{"formula": "ThB2O5", "sg": "C2/c", "xc": "r2SCAN meta-GGA", "ΔHf [eV atom⁻¹]": -3.18}
{"formula": "LiAlTe2", "sg": "I-42d", "xc": "r2SCAN meta-GGA", "ΔHf [eV atom⁻¹]": -0.86}
{"formula": "GdAg3Br6", "sg": "C2", "xc": "r2SCAN+rVV10", "ΔHf [eV atom⁻¹]": -1.09}
{"formula": "Sr(SCN)2", "sg": "C2/c", "xc": "r2SCAN meta-GGA", "ΔHf [eV atom⁻¹]": -0.56}
{"formula": "monoclinic Y2O3", "sg": "C2/m", "xc": "r2SCAN meta-GGA", "ΔHf [eV atom⁻¹]": -3.84, "experiment": "Y2O3 (C): formation enthalpy -3.9494 eV/atom (298 K)"}
{"formula": "Zr8C3N4", "sg": "C2/m", "xc": "r2SCAN meta-GGA", "ΔHf [eV atom⁻¹]": -1.49}
{"formula": "TaNb4Ni4P4", "sg": "I4/m", "xc": "r2SCAN meta-GGA", "ΔHf [eV atom⁻¹]": -0.92}
{"formula": "Cd31MnSe32", "sg": "P-1", "xc": "r2SCAN meta-GGA", "ΔHf [eV atom⁻¹]": -0.67}